Calculated properties

We ran DD-PBE0 on F occupying the oxygen site in amorphous 2:1:3 In-Ga-Zn oxide (remark: a learned potential made the glass; not checked against measurements; some of the neutral vacancies are shallow in r2SCAN, and may ionise in a larger cell) and found that its standard deviation over sites of the Fermi level, counted upwards from the conduction band minimum, at which the ion takes two electrons and parts into a neutral O vacancy and a distant ion (charge +1) is 0.31 eV.